DFT results

A neutral C interstitial in TiC (R-3m) (under +3% of biaxial strain in the (111) plane, 32-atom cell) was studied in GGA-PBEsol, where its density of states within about 0.4 eV of the Fermi level equals 0.199 states/eV per atom. rhombohedral ordered NaTa0.5Nb0.5S3 (R3) was studied in GGA-PBEsol, where its volume equals 20.9 Å³/atom. A zinc atom occupying a lithium lattice site in rhombohedral LiH (R-3m) (-2.4% biaxial strain in the (111) plane, 1/16 doping) was studied in GGA-PBEsol, where its lattice constant a equals 2.747 Å, its lattice constant c equals 6.978 Å, its mean distance from the doped site to its 6 nearest neighbours equals 1.874 Å and its change in volume per atom equals 0.090 %. Within LDA, the orthorhombic PbCl2(0 1 0) surface (6.7 Å thick film) (remark: doubtful: it includes the strain energy of another functional's geometry) is found to have a surface energy of 0.29 J/m2. Within GGA-PBE, hexagonal CuBi (P6_3/mmc) is found to have a volume of 22.0 Å³/atom. A neutral missing bismuth atom in rhombohedral Fe2BiScO6 (R3) (40-atom simulation cell, with respect to the elemental phases) was studied in GGA-PBE, where its formation energy equals 2.72 eV. Within GGA-PBE, the (11-20) surface of PbSiC2 (P3m1) (6.8 Å film) is found to have a mean distance to the nearest neighbour of 1.981 Å, a distance between the film's outermost nuclei of 6.195 Å and a shortest distance between two atoms of 1.782 Å. Within SevenNet-0 (machine-learned potential), cubic Ru2NbTi (Fm-3m) is found to have a volume of 15.4 Å³/atom.